Simulation summary

Calculations on Li interstitial migration in monoclinic hafnium oxide (path: the lowest for long-range travel within one plane, charge +1) with DFT (r2SCAN) (remark: not checked against measurements) yield a migration barrier of 1.21 eV, an activation volume for migration (positive when the barrier increases with pressure) of 1.8 Å³, a strain derivative of the migration barrier for biaxial strain in the (001) plane (tensile positive) of -44 meV/% and a strain derivative of the migration barrier for uniaxial stress along [100] (tensile strain positive) of 27 meV/%.
With RPBE on r²SCAN geometries, we obtain for Li diffusion via vacancies in copper (Fm-3m) (substitutional on the Cu site, paired with V_Cu) (remark: not checked against measurements) an activation energy for migration in three dimensions of 0.64 eV, a peak energy of the highest impurity–vacancy exchange step, measured from the most strongly bound impurity–vacancy pair of 0.28 eV and a binding energy of the solute–vacancy pair (positive values mean binding) of 0.03 eV.